Calculated properties

We ran PBE on HfTi2WN4 in No. 156 (at 4.5 GPa) and found that its volume is 10.1 Å³ per atom.